{"compound": "Se4Tl2Zn", "space_group": "#82", "method": "r2SCAN+D3(BJ)", "mean electron effective mass [m_e]": 0.08}